DFT results

| formula | space group | system | theory | theoretical energy band gap [eV] |
|---|---|---|---|---|
| Na2Sc2As2O | I4/mmm | +3.6% uniaxial strain along [001] | v2-sregTM | 0.00 |
| FeGeOS | P4/nmm | - | PBEsol+SOC | 0.00 |
| RuMo4Ni intermetallic | #156 | - | vdW-DF2 | 0.00 |
| hafnium tungsten nitride HfW2N | #129 | in the HfTa2N lattice | HSE06 | 0.00 |
| tin bismuth hafnium oxide SnBi2HfO6 | #146 | - | r²SCANh | 2.45 |
| cesium rubidium platinum hydride CsRbPtH4 | #119 | - | HSE06 | 3.54 |
| Pt4NiCu5 intermetallic | #123 | (001) in-plane biaxial strain of -1% | PBEsol+DMFT | 0.00 |
| strontium copper oxide SrCu2O4 | #88 | - | PBEsol+DMFT | 1.07 |
| C6H10O3 | #145 | 2 GPa | HSE06+D3(BJ) | 6.27 |
| AlB2N3 | #186 | - | r2SCAN | 4.50 |
| W3AgO8 | C2/m | on the lattice of Cr3AgO8 | LDA | 0.00 |
| Nb5Sn intermetallic | #65 | - | HSE06 | 0.00 |
| La8Pt2Se2TeS3 | #12 | (100) in-plane biaxial strain of -2.25% | HISS | 0.00 |
| lithium barium bismuth antimonide Li8Ba2Bi3Sb | #6 | - | HSE06 | 0.87 |
| Pd3Ni3GeSi5 | #99 | - | HSEsol | 0.00 |
| vanadium nickel silicide VNi2Si2 | #139 | - | TM | 0.00 |
| Al6GaP4As3 | #160 | - | HSE06 | 1.79 |
| cesium silver rhodium chloride Cs2AgRhCl6 | #225 | - | SCAN | 1.18 |
| C18H10S4 | #2 | - | HISS | 1.54 |
| scandium indium oxide Sc2InO | #166 | - | PBEsol | 0.00 |
| TiSiO4 | #47 | (001) in-plane biaxial strain of -2% | HSE06 | 2.91 |
| cesium lead bromide CsPbBr3 | #167 | - | WC | 1.85 |
| vanadium sulfide VS2 | #164 | in the SeS2 lattice | r²SCAN+rVV10 | 0.00 |
| WCu4 intermetallic | #87 | - | rev-vdW-DF2 | 0.00 |